When the O atom (of those within 4 Å) whose 1s level changes most at an O vacancy (charge 0) in a-In–Ga–Zn–O with cation ratio In:Ga:Zn = 3:1:2 is calculated with LAK with a full core hole on r2SCAN geometries (remark: such values missed their lab check; a learned potential made the glass; some sites may ionize in a larger cell; some sites include a lasting rearrangement of the glass), the onset energy E_onset of the O K absorption edge at 0.25 Mb (average of 14 site values, 1 eV broadening, calibrated against the measured ZnO peak) is 531.63 eV, the min E_onset of the O K edge (14 sites, σ_abs = 0.25 Mb, broadening 1 eV, aligned to exp. ZnO peak) is 530.88 eV, the upper end of the range of oxygen K-edge onsets across 14 sites (defined at 0.25 Mb, 1 eV spectral broadening, energy axis calibrated with the measured ZnO peak) is 532.52 eV, the spread (1 s.d.) of the X-ray absorption onset at the oxygen K edge among 14 sites is 0.41 eV, the 14-site mean of the normalised first moment M1/M0 of the O K-edge XAS (528–548 eV integration window, 1 eV broadening, calibrated against the measured ZnO peak) is 538.47 eV and the O K-edge NEXAFS centroid position over 528–548 eV, lowest among 14 sites, after broadening by 1 eV and aligning to the peak measured for ZnO is 538.12 eV.

When an O atom (of a hydroxyl; neighbours In at 2.19 Å (which has 6 O), In at 2.20 Å (6 O); H at 0.965 Å; 0.97 Å from the defect) at interstitial H (charge +1; as a hydroxyl; nearest metals In at 2.7 Å, In at 2.7 Å, Ga at 2.9 Å, In at 3.6 Å and Ga at 4.0 Å) in amorphous InGaZnO4 of low density (5.53 g/cm³) (1 eV broadening, energy scale calibrated to ZnO's measured peak) is calculated with r2SCAN with half a core hole (remark: such values missed their lab check; a learned potential made the glass), the rising-edge energy at 0.25 Mb in the O K-edge absorption spectrum is 532.71 eV, the absorption-weighted mean photon energy ⟨E⟩ at the O K edge from 528 to 548 eV is 539.79 eV, the O K-edge XANES peak energy (peak 1 of 3) is 535.6 eV, the O K-edge absorption peak energy (2nd of 3 peaks) is 540.1 eV and the O K-edge XANES peak position (peak 3 of 3) is 544.6 eV.

We ran r2SCAN with a full core hole on the mean spectrum of 8 random O atoms in non-crystalline Ga2O3 (defect-free, quenched sample 3, 1 eV broadening, energy scale calibrated to ZnO's measured peak) (remark: such values missed their lab check; a learned potential made the glass) and found that its rising-edge energy at 0.25 Mb in the O K-edge absorption spectrum is 532.76 eV, its absorption-weighted mean photon energy ⟨E⟩ at the O K edge from 528 to 548 eV is 538.98 eV, its O K-edge XANES peak energy (peak 1 of 2) is 534.6 eV and its O K-edge absorption peak energy (2nd of 2 peaks) is 537.7 eV.

We ran LAK with a full core hole on r2SCAN geometries on an O atom (neighbours In at 2.07 Å (which has 5 O), In at 2.10 Å (5 O), In at 2.43 Å (6 O), In at 2.43 Å (6 O)) in amorphous In-Ga oxide (In:Ga = 3:1) (defect-free, quenched sample 3, 1 eV broadening, energy scale calibrated to ZnO's measured peak) (remark: such values missed their lab check; a learned potential made the glass) and found that its rising-edge energy at 0.25 Mb in the O K-edge absorption spectrum is 531.43 eV, its absorption-weighted mean photon energy ⟨E⟩ at the O K edge from 528 to 548 eV is 537.87 eV, its O K-edge XANES peak energy (peak 1 of 3) is 532.9 eV, its O K-edge absorption peak energy (2nd of 3 peaks) is 538.4 eV and its O K-edge XANES peak position (peak 3 of 3) is 543.2 eV.

When the mean spectrum of 8 random O atoms in a-In–Ga–Zn–O with cation ratio In:Ga:Zn = 4:1:1 (defect-free, quenched sample 4, 1 eV broadening, energy scale calibrated to ZnO's measured peak) is calculated with r2SCAN with a full core hole (remark: such values missed their lab check; a learned potential made the glass), the rising-edge energy at 0.25 Mb in the O K-edge absorption spectrum is 531.84 eV, the absorption-weighted mean photon energy ⟨E⟩ at the O K edge from 528 to 548 eV is 538.28 eV, the O K-edge XANES peak energy (peak 1 of 2) is 533.9 eV and the O K-edge absorption peak energy (2nd of 2 peaks) is 538.0 eV.

We ran LAK with a full core hole on r2SCAN geometries on the O atom (of those within 4 Å) whose 1s level changes most at an O vacancy (charge 0) in amorphous indium zinc oxide with an atomic In:Zn ratio of 1:1 (remark: such values missed their lab check; a learned potential made the glass; some sites may ionize in a larger cell; some sites aren't minima in HSE06; some sites include a lasting rearrangement of the glass) and found that its onset energy E_onset of the O K absorption edge at 0.25 Mb (average of 15 site values, 1 eV broadening, calibrated against the measured ZnO peak) is 531.35 eV, its min E_onset of the O K edge (15 sites, σ_abs = 0.25 Mb, broadening 1 eV, aligned to exp. ZnO peak) is 530.78 eV, its upper end of the range of oxygen K-edge onsets across 15 sites (defined at 0.25 Mb, 1 eV spectral broadening, energy axis calibrated with the measured ZnO peak) is 532.18 eV, its spread (1 s.d.) of the X-ray absorption onset at the oxygen K edge among 15 sites is 0.36 eV, its mean O K-edge onset energy of the 5 sites coordinated by 2 In and 2 Zn (at a cross section of 0.25 Mb, 1 eV broadening, aligned to the experimental ZnO peak) is 531.28 eV and its mean O K-edge onset energy of the 5 sites coordinated by 1 In and 3 Zn (at a cross section of 0.25 Mb, 1 eV broadening, aligned to the experimental ZnO peak) is 531.65 eV.

We ran r2SCAN with half a core hole on an O atom (neighbours In at 2.07 Å (which has 5 O), In at 2.13 Å (5 O), In at 2.15 Å (5 O), Zn at 2.20 Å (4 O)) in a-In–Ga–Zn–O with cation ratio In:Ga:Zn = 2:1:2 (defect-free, quenched sample 3, 1 eV broadening, energy scale calibrated to ZnO's measured peak) (remark: such values missed their lab check; a learned potential made the glass) and found that its rising-edge energy at 0.25 Mb in the O K-edge absorption spectrum is 531.44 eV, its absorption-weighted mean photon energy ⟨E⟩ at the O K edge from 528 to 548 eV is 538.47 eV, its O K-edge XANES peak energy (peak 1 of 3) is 533.3 eV, its O K-edge absorption peak energy (2nd of 3 peaks) is 538.6 eV and its O K-edge XANES peak position (peak 3 of 3) is 541.7 eV.

We ran r2SCAN with half a core hole on an O atom (neighbours Ga at 1.90 Å (which has 5 O), Zn at 2.16 Å (4 O), In at 2.16 Å (5 O), Zn at 2.17 Å (5 O); 2.49 Å from the defect) at an O vacancy (charge +2; the missing O was bonded to 3 In and 1 Ga; nearest metals In at 2.3 Å, In at 2.3 Å, Ga at 2.5 Å, In at 2.6 Å and In at 3.4 Å) in amorphous In-Ga-Zn oxide (In:Ga:Zn = 5:1:3) (1 eV broadening, energy scale calibrated to ZnO's measured peak) (remark: such values missed their lab check; a learned potential made the glass) and found that its rising-edge energy at 0.25 Mb in the O K-edge absorption spectrum is 531.46 eV, its absorption-weighted mean photon energy ⟨E⟩ at the O K edge from 528 to 548 eV is 538.59 eV, its O K-edge XANES peak energy (peak 1 of 2) is 534.2 eV and its O K-edge absorption peak energy (2nd of 2 peaks) is 541.2 eV.

When an O atom (neighbours Zn at 2.02 Å (which has 4 O), In at 2.04 Å (5 O), Zn at 2.11 Å (5 O), In at 2.12 Å (6 O)) in a-In–Ga–Zn–O with cation ratio In:Ga:Zn = 4:2:3 (defect-free, quenched sample 1, 1 eV broadening, energy scale calibrated to ZnO's measured peak) is calculated with r2SCAN with half a core hole (remark: such values missed their lab check; a learned potential made the glass), the rising-edge energy at 0.25 Mb in the O K-edge absorption spectrum is 531.32 eV, the absorption-weighted mean photon energy ⟨E⟩ at the O K edge from 528 to 548 eV is 538.95 eV, the O K-edge XANES peak energy (peak 1 of 5) is 533.6 eV, the O K-edge absorption peak energy (2nd of 5 peaks) is 535.4 eV, the O K-edge XANES peak position (peak 3 of 5) is 538.4 eV and the photon energy of the 4th of 5 absorption maxima at the oxygen K edge is 540.7 eV.

We ran r2SCAN with half a core hole on an O atom (neighbours In at 2.04 Å (which has 5 O), In at 2.05 Å (5 O), In at 2.14 Å (5 O)) in amorphous In2O3 (defect-free, quenched sample 2, 1 eV broadening, energy scale calibrated to ZnO's measured peak) (remark: such values missed their lab check; a learned potential made the glass) and found that its rising-edge energy at 0.25 Mb in the O K-edge absorption spectrum is 531.24 eV, its absorption-weighted mean photon energy ⟨E⟩ at the O K edge from 528 to 548 eV is 538.27 eV, its O K-edge XANES peak energy (peak 1 of 3) is 533.1 eV, its O K-edge absorption peak energy (2nd of 3 peaks) is 536.5 eV and its O K-edge XANES peak position (peak 3 of 3) is 539.7 eV.

When an O atom (neighbours Ga at 1.81 Å (which has 4 O), In at 2.10 Å (5 O), In at 2.19 Å (6 O); 2.87 Å from the defect) at an O vacancy (charge +2; the missing O was bonded to 1 In, 1 Ga and 1 Zn; nearest metals Zn at 2.1 Å, Ga at 2.7 Å, In at 2.9 Å, Zn at 3.4 Å and Ga at 3.5 Å) in a-In–Ga–Zn–O with cation ratio In:Ga:Zn = 1:2:1 (1 eV broadening, energy scale calibrated to ZnO's measured peak) is calculated with r2SCAN with a full core hole (remark: such values missed their lab check; a learned potential made the glass; includes a lasting rearrangement of the glass), the rising-edge energy at 0.25 Mb in the O K-edge absorption spectrum is 531.83 eV, the absorption-weighted mean photon energy ⟨E⟩ at the O K edge from 528 to 548 eV is 538.37 eV, the O K-edge XANES peak energy (peak 1 of 3) is 534.3 eV, the O K-edge absorption peak energy (2nd of 3 peaks) is 539.3 eV and the O K-edge XANES peak position (peak 3 of 3) is 545.5 eV.

We ran r2SCAN with a full core hole on an O atom (neighbours In at 2.09 Å (which has 5 O), In at 2.12 Å (5 O), In at 2.12 Å (5 O); 2.35 Å from the defect) at an O vacancy (charge 0; the missing O was bonded to 3 In and 1 Ga; nearest metals In at 1.7 Å, Ga at 1.7 Å, In at 2.6 Å, In at 2.8 Å and In at 3.5 Å) in amorphous In-Ga-Zn oxide (In:Ga:Zn = 3:1:1) (1 eV broadening, energy scale calibrated to ZnO's measured peak) (remark: such values missed their lab check; a learned potential made the glass) and found that its rising-edge energy at 0.25 Mb in the O K-edge absorption spectrum is 531.06 eV, its absorption-weighted mean photon energy ⟨E⟩ at the O K edge from 528 to 548 eV is 538.40 eV, its O K-edge XANES peak energy (peak 1 of 3) is 532.4 eV, its O K-edge absorption peak energy (2nd of 3 peaks) is 537.1 eV and its O K-edge XANES peak position (peak 3 of 3) is 540.1 eV.